Simulation summary

Task: estimate the DFT-PBE result for InSc2N3 (Immm).
Answer: formation energy per atom -1.14 eV atom⁻¹